Simulation summary

With rev-vdW-DF2, we obtain for Cl adsorbed on Si-terminated CoSi₂(111) (2.0 Cl atoms per nm², energetically preferred site) a vertical position of Cl above the clean surface's outermost atoms of 2.11 Å, a minimum Cl–Si interatomic distance of 2.10 Å and an atoms-in-molecules (AIM) charge of chlorine of -0.69 e.